First-principles data

Crystal & Space group & Functional & Result \\
\hline
MnF$_{3}$ & Pm-3m, cubic & r2SCAN+U & plasma frequency 3.15 eV; Fermi-surface rms average of v$_{F}$ 6.50 ×10⁵ m/s; bulk resistivity × electron mean free path 33.1 ×10⁻¹⁶ Ω m²; current spin polarisation P 100 % \\
Sr$_{2}$RhZn$_{3}$Sn$_{4}$ & P-4m2, tetragonal & DFT (r2SCAN) & plasma frequency 4.91 eV; Fermi-surface rms average of v$_{F}$ 7.29 ×10⁵ m/s; bulk resistivity × electron mean free path 16.1 ×10⁻¹⁶ Ω m²; lowest plasma frequency ω$_{p}$ 3.04 eV; ω$_{p}$,max 5.62 eV; ρλ along the most favorable axis 12.8 ×10⁻¹⁶ Ω m² \\
TiRh$_{2}$Pt$_{5}$ & Pbam, orthorhombic & DFT (r2SCAN) & plasma frequency 3.64 eV; Fermi-surface rms average of v$_{F}$ 2.89 ×10⁵ m/s; bulk resistivity × electron mean free path 12.0 ×10⁻¹⁶ Ω m²; lowest plasma frequency ω$_{p}$ 2.71 eV; ω$_{p}$,max 4.58 eV; ρλ along the most favorable axis 8.22 ×10⁻¹⁶ Ω m² \\
Sr$_{2}$Au$_{6}$InAl & C2/m, monoclinic & DFT (r2SCAN) & plasma frequency 4.01 eV; Fermi-surface rms average of v$_{F}$ 5.92 ×10⁵ m/s; bulk resistivity × electron mean free path 19.8 ×10⁻¹⁶ Ω m²; lowest plasma frequency ω$_{p}$ 3.07 eV; ω$_{p}$,max 4.60 eV; ρλ along the most favorable axis 15.4 ×10⁻¹⁶ Ω m² \\
ScCrC2 & P63/mmc & DFT (r2SCAN) & plasma frequency 3.35 eV; Fermi-surface rms average of v$_{F}$ 3.52 ×10⁵ m/s; bulk resistivity × electron mean free path 15.8 ×10⁻¹⁶ Ω m²; lowest plasma frequency ω$_{p}$ 2.69 eV; ω$_{p}$,max 3.64 eV; ρλ along the most favorable axis 13.3 ×10⁻¹⁶ Ω m² \\
Sc6SeS3 & P21/m & DFT (r2SCAN) & plasma frequency 1.75 eV; Fermi-surface rms average of v$_{F}$ 2.25 ×10⁵ m/s; bulk resistivity × electron mean free path 38.5 ×10⁻¹⁶ Ω m²; lowest plasma frequency ω$_{p}$ 1.47 eV; ω$_{p}$,max 2.00 eV; ρλ along the most favorable axis 31.3 ×10⁻¹⁶ Ω m² \\
LaIr2B2N & I4/mmm & DFT (r2SCAN) & plasma frequency 3.63 eV; Fermi-surface rms average of v$_{F}$ 6.26 ×10⁵ m/s; bulk resistivity × electron mean free path 25.6 ×10⁻¹⁶ Ω m²; lowest plasma frequency ω$_{p}$ 3.53 eV; ω$_{p}$,max 3.82 eV; ρλ along the most favorable axis 23.9 ×10⁻¹⁶ Ω m² \\
LaMn$_{2}$Ni$_{3}$ & P6/mmm, hexagonal & DFT (r2SCAN) & plasma frequency 4.17 eV; Fermi-surface rms average of v$_{F}$ 4.59 ×10⁵ m/s; bulk resistivity × electron mean free path 13.8 ×10⁻¹⁶ Ω m²; lowest plasma frequency ω$_{p}$ 3.73 eV; ω$_{p}$,max 4.94 eV; ρλ along the most favorable axis 9.17 ×10⁻¹⁶ Ω m² \\